DFT results

| Crystal | Case | Functional | Remark | Segregation energy from substitutional solution in the TiSi₂ bulk (negative when the solute is bound) [eV] |
|---|---|---|---|---|
| Ti-site Zn at the (113) twin boundary in the C54 phase of TiSi₂ | substituting on the most compressed Ti site, one solute atom per 0.72 nm², with a the shortest axis and c the longest | r2SCAN meta-GGA | not checked against measurements | -0.24 |